Calculated properties

BaAuC₄ (P6/mmm, hexagonal)
functional: r2SCAN+rVV10
average surface energy γ_avg of the Wulff particle: 0.94 J m⁻²
surface area fraction of the dominant form on the equilibrium crystal shape: 46 %
flatness of the equilibrium crystal shape: 3.45
particle elongation (Gibbs–Wulff construction): 1
sphericity of the equilibrium crystal shape: 0.74
energy of formation of a 5 nm nanocrystal: -0.141 eV/atom

Ti₂HgO (P-3m1, trigonal)
functional: r²SCAN
average surface energy γ_avg of the Wulff particle: 0.91 J m⁻²
surface area fraction of the dominant form on the equilibrium crystal shape: 36 %
flatness of the equilibrium crystal shape: 1.55
particle elongation (Gibbs–Wulff construction): 1
sphericity of the equilibrium crystal shape: 0.85
energy of formation of a 5 nm nanocrystal: -1.262 eV/atom